DFT results

At the rev-vdW-DF2 level, BO* dissociation to B* and O* on the Al/Rh-terminated RhAl(110) surface shows a B-O distance in the transition state (breaking bond) of 2.03 Å, a magnitude of the transition state's imaginary frequency (rigid slab) of 329 cm-1, a net Bader charge on the adsorbate in the transition state of -1.23 e and a zero-point correction to the forward barrier of -0.04 eV.
According to HSE06, a F-on-O substitution neighboring a F-on-O substitution (FO–FO) in monoclinic HfO2 (charge -1, spin 1/2, on the O site with 3 Hf at a mean 2.08 Å and the O site with 3 Hf at a mean 2.08 Å, about C1 symmetry, nucleus: O with 4 Hf at 2.13 to 2.19 Å, 2.18 Å from the atom with the most spin) has an isotropic ¹⁷O hyperfine coupling a of -6.11 MHz, an axial ¹⁷O hyperfine coupling b (A∥ = a + 2b) of -6.09 MHz, a net spin on the atom (in its Voronoi cell) of 0.087 electrons, a net s spin on the atom (in its PAW sphere) of 0.001 electrons and a net p spin on the atom (in its PAW sphere) of 0.020 electrons.